Computed values

Within r2SCAN, the (131) surface of Mg2Pt4Si3 (space group Cmce) is found to have a work function of 4.60 eV.
orthorhombic Co₂Er₂Fe (space group No. 71) was studied in r2SCAN, where its mass per unit volume equals 9.74 g/cm3, its ΔE vs. competing phases equals 26 meV atom⁻¹ and its DOS at the Fermi level equals 0.64 per eV per atom.
Within G0W0@r2SCAN, delafossite ErKSe₂ (remark: 4f levels left out) is found to have a min. Eg^dir (G0W0, r2SCAN start) of 4.53 eV and a direct QP gap minus fundamental QP gap (G_0W_0 from r2SCAN) of 0.95 eV.
cubic F₆GeTi (space group No. 225) was studied in r2SCAN, where its mass per unit volume equals 2.83 g/cm3, its ΔE vs. competing phases equals 51 meV atom⁻¹ and its cohesive energy (E_coh) equals 4.76 eV/atom.
Within r2SCAN, defect chalcopyrite Ga₂Te₄Zn is found to have an enthalpy of formation of -0.47 eV/atom.
monoclinic B₄MoTi₃ (space group No. 6) was studied in r2SCAN, where its mass per unit volume equals 5.65 g/cm3 and its DOS at the Fermi level equals 0.399 per eV per atom.
a cubic F₆ZnZr(100) slab was studied in r2SCAN, where its E_vac − E_VBM equals 9.94 eV.
tetragonal GaInS₄Zn (space group No. 82) was studied in r2SCAN, where its bulk modulus B equals 44 GPa.